Simulation summary

| Compound | Space group | Method | Remark | Enthalpy of formation [eV atom⁻¹] |
|---|---|---|---|---|
| Na2CdSn | P63/mmc | MACE-MPA-0 (machine-learned potential) | - | -0.2 |
| Mn3 Ni8 Pt1 | P4/mmm | DFT (PBE) | - | -0.2 |
| Al3 N4 Y1 | Pm-3m | DFT (PBE) | - | -1.1 |
| Li2BiPO6 | R3 | MACE-MPA-0 (machine-learned potential) | - | -1.7 |
| ScZn2Se3F | P-6m2 | DFT (PBEsol) | - | -1.3 |
| Cd2Hg2ZnTe5 | Imm2 | SCAN | doubtful: it includes the strain energy of another functional's geometry | -0.3 |
| Bi1 Ge2 Sb1 Te5 | R3m | r2SCAN+rVV10 | doubtful: it includes the strain energy of another functional's geometry | -0.1 |
| Au1 H3 Sr1 | Pm-3m | PET-OMat-S (machine-learned potential) | - | -0.3 |